DFT results

Hf3Mn2Rh (#123) by r²SCAN => logarithmic volume derivative of the magnetic moment 7.01, bulk modulus 172 GPa
Nb4FeSi3 (#140) by r²SCAN => logarithmic volume derivative of the magnetic moment 0.95, bulk modulus 195 GPa
VCo5Ga4 (P4/mmm) by r²SCAN => logarithmic volume derivative of the magnetic moment 1.85, bulk modulus 184 GPa
Co3Ni2Pt2 (#12) by r²SCAN => logarithmic volume derivative of the magnetic moment 0.52, bulk modulus 219 GPa